Computed values

We ran r2SCAN+rVV10 on caesium zirconate (Cs2ZrO3) in Cmcm, orthorhombic and found that its wavenumber of the lowest optical phonon at the Γ point is 50 cm-1 and its wavenumber of the highest vibrational mode at the Brillouin zone center with TO–LO splitting is 731 cm-1.
We ran r2SCAN+rVV10 on Ac2NbO4N in Pnma, orthorhombic and found that its average volume per atom is 17.2 Å3/atom.
We ran HSE06+D3 on BrCl3 in P21 and found that its calculated smallest direct band-gap energy E_g,dir is 3.34 eV, its calculated density is 2.81 g cm⁻³ and its energy above the convex hull of competing phases is 154 meV atom⁻¹.
We ran r2SCAN+rVV10 on Sr2OI2 in Ibam, orthorhombic and found that its calculated energy band gap is 3.62 eV.
We ran HSE on Sr3ThN3H in Pm-3m, cubic and found that its net spin moment is 0.00 μ_B/atom.
When Hf2AlGe2 in P-3m1, trigonal is calculated with r²SCAN, the calculated density is 8.62 g cm⁻³, the energy above the convex hull of competing phases is 422 meV atom⁻¹, the cohesive energy per atom is 5.02 eV per atom and the DOS(E_F) is 0.44 per eV per atom.
When Cd2P3Cl in C2/c, monoclinic is calculated with an optimally tuned hybrid (PBE-based, with a spin-orbit correction), the calculated smallest vertical gap minus fundamental gap at the optimally tuned hybrid level is 0.41 eV.
We ran r²SCAN on YZnPO in R-3m, rhombohedral and found that its calculated energy band gap is 1.56 eV.
We ran r²SCAN on KPbF3 in R3c, rhombohedral and found that its calculated energy band gap is 4.62 eV.
When Ca3Mg3Te2O12 in R3, rhombohedral is calculated with HSE, the calculated smallest direct band-gap energy E_g,dir is 5.00 eV and the bandgap calculated with spin–orbit coupling (SOC) is 4.78 eV.
We ran r²SCAN on LaIr3Be2 in P6/mmm, hexagonal and found that its average volume per atom is 15.1 Å3/atom.
We ran GGA-PBE on CaCu4Ga in P-6m2, hexagonal and found that its min. plasma freq. over all directions is 5.37 eV, its highest Drude plasma frequency along any direction is 7.55 eV, its r.m.s. velocity on the Fermi surface is 7.98 10⁵ m/s, its resistivity–mean free path product is 10.9 10⁻¹⁶ Ω m², its best-axis resistivity scaling figure of merit ρ_0 × λ is 7.7 10⁻¹⁶ Ω m² and its resistivity–mean free path product along the least favorable axis is 13.7 10⁻¹⁶ Ω m².
When NaHgBS3 in P-6c2, hexagonal is calculated with r2SCAN, of the electrons alone, the birefringence magnitude is 0.721 and the refractive index is 2.231.
We ran r²SCAN on bromargyrite (silver(I) bromide) and found that its heat of formation is -0.46 eV per atom. Experimentally, it has a formation enthalpy of -100.4 kJ/mol (bromargyrite, 298 K).
We ran the learned potential PET-MAD on rock-salt silver(I) iodide and found that its energy of the lowest competing structure found relative to the crystal (both relaxed with a machine-learned potential only) is -48 meV atom⁻¹.
When LiNdTi2O6 in R3, rhombohedral is calculated with r²SCAN, the low-frequency dielectric constant is 60.9. In the lab, Li0.5Nd0.5TiO3 (alloy, perovskite) shows a static permittivity of 75.4 (ceramic, microwave frequency (GHz), over 98% dense, network analyser).